Calculated properties

Formula	Space group	Case	observed	Method	Remark	Result
orthorhombic Ta₂Nb₃C₅	Immm, #71	-	-	DFT (r2SCAN)	-	lattice constant a 3.162 Å; unit cell dimension b 4.481 Å; length of lattice vector c 15.82 Å; ρ 10.38 g/cc; average nearest-neighbor distance ⟨d_NN⟩ 2.232 Å; distance from tantalum to the closest atom in its first coordination shell 2.221 Å
orthorhombic Pt₂AgZn	Pmmm, #47	-2% biaxial strain in the (100) plane	-	optB88-vdW	-	N(E) within ~0.2 eV of E_F 0.329 states/eV per atom; average electron speed at the Fermi level 7.925 10⁵ m/s; strain-induced change in total energy 8.775 meV/atom; mean in-plane stress (negative in compression) -4.200 GPa
ZnTe	P63mc	started as P63mc (form 2)	ZnTe (F-43m): formation enthalpy = -30 kcal/mol (298 K)	AM05	-	heat of formation -0.28 eV per atom
cubic TiTa₂	Fd3̄m, #227	-	-	WC	-	N(E) within ~0.2 eV of E_F 2.001 states/eV per atom; spin polarization near the Fermi level -22.18 %; largest atomic spin magnetic moment 0.449 Bohr magnetons
rhombohedral In₄GaAs₅	R3m, #160	-	-	MACE-MPA-0 (machine-learned potential)	-	B_0 53 GPa
NaCl-type barium sulfide	-	-	smallest direct gap = 3.94 eV (NaCl structure, 2 K, at X)	DFT (r2SCAN)	-	theoretical direct gap E_g,dir 2.693 eV
trigonal Sc₃Ga₂AlN₆	P3m1, #156	+1.5% biaxial strain in the (0001) plane	-	DFT (PBE)	-	out-of-plane strain normal to (0001) -1.616 %
W (tungsten)	-	-	transverse speed of sound = 2.883 km/s (298 K, quasi-isotropic), Debye temperature = 405 K (calorimetric, from specific heat at very low temperatures)	DFT (PBEsol)	doubtful	transverse elastic wave velocity in the polycrystal 2.836 km/s; Θ_D (elastic) 376.2 K
K2PbSnO3	C2	-1% biaxial strain in the (001) plane	-	LAK	doubtful: it includes the strain energy of another functional's geometry	strain-induced change in total energy 2.861 meV/atom
tetragonal Ba₂FeNbO₆ (barium iron niobate)	I4/mmm, #139	-	-	DFT (PBEsol)	doubtful	relative energy vs. the P4/mmm ordering with 33% heteroatomic pairs -2.809 meV/atom
orthorhombic Ba₂TiSnO₆	Pmm2, #25	+0.8% uniaxial strain along [001]	-	DFT (r2SCAN)	-	average volume per atom 13.6 A^3/atom
tetragonal MnPtNi₆	P4/mmm, #123	-	-	rSCAN	-	N(E) within ~0.2 eV of E_F 1.043 states/eV per atom; spin polarization near the Fermi level -68.96 %; largest atomic spin magnetic moment 3.690 Bohr magnetons